DFT results

rhombohedral zinc indium sulfide [R3m] / PET-OMAD-S+D3(BJ) (machine-learned potential) / lowest optical phonon at the zone centre (negative if imaginary) 31.92 cm⁻¹
MnFeCoSn [Pmmm] / PBEsol / lowest optical phonon at the zone centre (negative if imaginary) 119.1 cm⁻¹
CaVO2H [P4/mmm] / PBEsol (remark: not the ground state; doubtful) / lowest optical phonon at the zone centre (negative if imaginary) 153.6 cm⁻¹
ScK₂RbCl₆ [R3̄] / r2SCAN+D3(BJ) / lowest optical phonon at the zone centre (negative if imaginary) 60.01 cm⁻¹ / mean electronic relative permittivity 2.484 / long-wavelength refractive index (mean over directions) 1.576 / birefringence (extraordinary less ordinary index) 0.013
C54 titanium digermanide [Fddd], (100) biaxial strain, ε∥ = +2%, ε⊥ = 0 / HSE06 / lowest optical phonon at the zone centre (negative if imaginary) 92.05 cm⁻¹
CuCo₂Nb [Fm3̄m], biaxially strained by +0.75% in the (001) plane / r2SCAN / lowest optical phonon at the zone centre (negative if imaginary) 209.1 cm⁻¹
TeSe2 [C2/m], +2% uniaxial strain along [001], other dimensions held / rVV10 / lowest optical phonon at the zone centre (negative if imaginary) -74.23 cm⁻¹
Zn₂Ni₃Ti [P4/mmm] / PBEsol / lowest optical phonon at the zone centre (negative if imaginary) 109.0 cm⁻¹ / resistivity from phonons at 300 K (in the basal plane) 22.95 μΩ cm / resistivity from phonons at 300 K (along c) 17.95 μΩ cm / electron-phonon coupling constant λ 0.425 / electrons' mean free path at 300 K 5.908 nm